When a neutral phosphorus vacancy (4-fold site) in K₂P₃ (space group Fmmm) (periodic cell with 30 atoms) is calculated with HSE06 hybrid DFT, the mean outward shift of the defect site's first shell of neighbours is -0.759 Å and the largest shift of a host atom is 0.813 Å.
When a (110) slab of Ba₂GaSr (space group P4/mmm) (14.5 Å thick) is calculated with r2SCAN+SOC, the surface energy is 0.4 J/m2.